Computed values

Crystal	Case	Functional	Remark	Result
a-In-Ga-O (cation ratio In:Ga = 1:5)	O atom (bonded to 1 In and 2 Ga; 3.09 Å from the defect) at interstitial H (charge -1; as a hydroxyl; nearest metals Ga at 2.5 Å, Ga at 2.5 Å, Ga at 2.7 Å, Ga at 3.0 Å and Ga at 3.1 Å)	LAK on r2SCAN geometries	such values missed their lab check; a learned potential made the glass; metals trap two of the electrons, and in HSE06 such forms are almost never as stable as charge +1; includes a lasting rearrangement of the glass	quadrupole coupling C_Q of ¹⁷O 4.60 MHz
amorphous InGaZnO4 quenched at 270 K/ps	O atom (neighbours Ga at 1.86 Å (which has 4 O), Ga at 1.90 Å (4 O), Zn at 2.10 Å (4 O)), quenched, defect-free, sample ID 8	r2SCAN ΔSCF	not checked against measurements; a learned potential made the glass	core-level O 1s binding-energy shift (relative to its element's mean in the defect-free film) 0.78 eV